{"compound": "MnFe3Co2Ni2", "space_group": "Fmmm", "system": "+2% biaxial strain in the (001) plane", "method": "r2SCAN", "net spin moment [μB per atom]": 2.24}
{"compound": "AlBi2FeO6", "space_group": "R3, rhombohedral", "system": "on the lattice of ScBi2FeO6", "method": "r2SCAN", "net spin moment [μB per atom]": 0.50}